Calculated properties

With DFT-r2SCAN, we obtain for Ta5Ga [Cmmm] a states at the Fermi level of 0.92 per eV per atom. With DFT-r2SCAN, we obtain for RbCa(CO3)F [P-62m] a mean Bader charge (Rb) of 0.89 e, a mean Bader charge (Ca) of 1.65 e, a mean Bader charge (C) of 2.34 e, a mean Bader charge (O) of -1.34 e and a mean Bader charge (F) of -0.85 e. Calculations on Ca3Ag2Ge [P-3m1, No. 164] with DFT-r2SCAN yield a field gradient Vzz (Ge) of -0.33 ×10²¹ V/m², a field gradient's asymmetry (Ge) of 0.00, a quadrupole coupling size (Ge) of 1.55 MHz and a highest NQR line (Ge) of 0.259 MHz. With DFT-r2SCAN, we obtain for Ni3Cu2Zn2 [C2/m, No. 12] an elastic constant (C44) of 90.3 GPa, an elastic constant (C55) of 53.6 GPa, an elastic constant (C66) of 98.3 GPa, an elastic constant (C15) of -41.8 GPa, an elastic constant (C25) of 2.8 GPa and an elastic constant (C35) of 34.9 GPa.